Calculated properties

GGA-PBEsol gives a neutral vacancy on the In sublattice (VIn) in In2GaAlO6 (P-6m2) (30-atom cell) a total spin magnetic moment of the cell of 3 μB and a largest local magnetic moment (spin contribution) of 0.297 μB.
LDA predicts that a RuIr(11-20) slab (P-6m2) (9.5 Å film) (remark: doubtful: it includes the strain energy of another functional's geometry) has an E_surf of 4.28 J/m2.
GGA-PBEsol predicts that a r-TiAl2(001) slab (18.1 Å film) has a near-Fermi-level density of states (DOS, window half-width ≈ 0.2 eV) of 0.440 states/eV per atom.
GGA-PBE predicts that the (110) surface of diamond (carbon) (3.8 Å film, hydrogen-capped) has an IP of 3.88 eV.
As measured, undoped TiO2 (phase not stated) has a band gap of 3.03 eV (300 K). RPBE+U predicts that V substituting for Ti in TiO2 (Pnma) (1 in 8) (remark: doubtful) has a calculated largest eigenvalue gap in the neighborhood of the Fermi level of 2.485 eV.
rev-vdW-DF2 predicts that a sheet of Hf2SSeTe2 (Pm) (1 layer) (remark: doubtful: it includes the strain energy of another functional's geometry) has a formation energy from the elements of -1.10 eV per atom.
PBE+D3(BJ) predicts that HfZrBr3Cl5 (P1) has a formation energy from the elements of -1.82 eV per atom.
GGA-PBEsol predicts that Hf3TiO8 (Immm) has a cell volume per atom of 11.8 Å^3/atom.
As measured, Te (P3121) has a work function of 4.8 eV (approximate value). LDA gives a t-tellurium(0001) slab (21.8 Å film) an electron work function of 4.74 eV.
r²SCAN predicts that a neutral vacancy on the Ge sublattice (VGe) in SnGeO4 (Pmn21) (24-atom cell) has a calculated largest eigenvalue gap in the neighborhood of the Fermi level of 1.056 eV and a calculated E_gap (HOMO-LUMO) of 0.000 eV.
GGA-PBEsol predicts that Y2Sc2AlInN6 (P2/m) has a mean interatomic distance between indium and its 6 nearest neighbouring atoms of 2.274 Å and a mean interatomic distance between aluminum and its 6 nearest neighbouring atoms of 2.231 Å.
GGA-PBEsol gives a Ti6GaAl5(001) slab (C2/m) (17.8 Å film) an average nearest-neighbor distance of 2.770 Å, a slab thickness d between the centres of the outermost atoms of 15.76 Å and a smallest interatomic separation of 2.749 Å.